With DFT (PBEsol), we obtain for Sc3Zn4 (space group I4/mmm) a lowest zone-centre optic mode frequency (negative when imaginary) of 77.53 1/cm. Calculations on WAu5 (space group Cmmm) with EAM (force field) (remark: doubtful: it relaxed to a cell whose proportions differ from the given one's by over 8%) yield a lowest zone-centre optic mode frequency (negative when imaginary) of 67.68 1/cm. With DFT (PBEsol), we obtain for SrLaInO4 (space group I4mm) a lowest zone-centre optic mode frequency (negative when imaginary) of -99.24 1/cm, a ⟨ε∞⟩ of 4.567, an isotropically averaged refractive index n(λ → ∞) of 2.137 and a birefringence (ne − no) of 0.076. With PET-OMat-S (machine-learned potential), we obtain for ZrAl2 (space group P6222) a lowest zone-centre optic mode frequency (negative when imaginary) of -72.86 1/cm. Calculations on WPd6Ga (space group P4/mmm) with MACE-MPA-0 (machine-learned potential) yield a lowest zone-centre optic mode frequency (negative when imaginary) of 94.46 1/cm. With DFT (r2SCAN), we obtain for MgNiGa5 (space group P4/mmm) a lowest zone-centre optic mode frequency (negative when imaginary) of 79.06 1/cm. With PET-OMat-S (machine-learned potential), we obtain for Na2PuCl6 (space group C2/m) a lowest zone-centre optic mode frequency (negative when imaginary) of 54.17 1/cm. Calculations on Ge3SeTe2 (space group Immm) with AM05 yield a lowest zone-centre optic mode frequency (negative when imaginary) of -106.1 1/cm. With DFT (PBEsol), we obtain for Y3Te2Se2 (space group C2/m) a lowest zone-centre optic mode frequency (negative when imaginary) of 64.98 1/cm. Calculations on BaPdCuGa (space group R3m) with hybrid DFT (HSE06) yield a lowest zone-centre optic mode frequency (negative when imaginary) of 43.81 1/cm. Calculations on Ti2Ru2CoCuAl2 (space group P-4m2) with DFT (r2SCAN) yield a lowest zone-centre optic mode frequency (negative when imaginary) of 148.4 1/cm. With PET-OMat-S (machine-learned potential), we obtain for Cr3W6Ta2 (space group C2/m) a lowest zone-centre optic mode frequency (negative when imaginary) of 55.06 1/cm.